First-principles data

## Nb2Se5 [P21/m, #11]
r2SCAN+rVV10 results
V/N: 22.2 Å3/atom

## MnTiTe2 [Pnma, #62]
r2SCAN+rVV10 results
V/N: 23.7 Å3/atom